Simulation summary

r²SCAN predicts that a (101)-oriented film of Mn2WTa3 (film thickness ~12 Å, {310}-oriented with respect to the parent cubic axes, Fe in place of the outermost Mn) has a net magnetic moment μ of 0.3 Bohr magnetons per atom.